Calculated properties

| Compound | Space group | Case | Functional | Remark | EA [eV] |
|---|---|---|---|---|---|
| TiMoTe₂Se₂ | - | 2D form | HSE06 | - | 5.02 |
| (010) In₆P₅As surface | Cm, No. 8 | d_slab = 12.5 Å | PBEsol | - | 4.17 |
| (112̄0) CdHgTe₂ surface | R3m, No. 160 | d_slab = 9.4 Å | PBE | - | 4.20 |
| AgHF₂ (silver hydrogen difluoride) | R3̄m, No. 166 | (112̄0) face, d_slab = 7.4 Å | PBE | - | 4.07 |
| SbBr₃ (antimony(III) bromide) | C2/m, No. 12 | 2D form, 2 monolayers | PBE+D3 | - | 4.23 |
| (110) YScN₂ surface | P4/mmm, No. 123 | d_slab = 11.8 Å | HSE06 | - | 2.70 |
| CaZn2As2 | P-3m1 | (10-11) surface, 6.4 Å film | PBE | - | 3.82 |
| (001) PtSnS surface | P2₁3, No. 198 | d_slab = 9.2 Å | PBE | - | 4.63 |
| KO4Cl | - | (001) film, about 7 Å thick | PBE | - | 1.94 |
| (112̄0) CuPt-ordered InGaP₂ surface | - | d_slab = 8.0 Å | HSE06@PBE | - | 3.68 |
| (100) BaSrTiO₄ surface | I4mm, No. 107 | d_slab = 3.9 Å | PBE | - | 1.12 |
| 1T-SnSSe | - | 2D form, 4 monolayers | PBE+D3(BJ) | doubtful | 5.89 |